First-principles data

crystal & symmetry & case & functional & remark & mh* (harmonic average over directions) [mₑ] \\
\hline
Cd₂Zn₃Se₄Te & Imm2, no. 44 & +1.5% biaxial strain in the (001) plane & revPBE & doubtful & 0.206 \\
ZnGaAlO4 & R3m & - & LDA & doubtful & 1.199 \\